Calculated properties

MgTa5O12 in C2 | MACE-MPA-0 (machine-learned potential) (remark: doubtful: it relaxed to a cell whose proportions differ from the given one's by over 8%) | lowest optical phonon at the zone centre (negative if imaginary) -53.41 cm⁻¹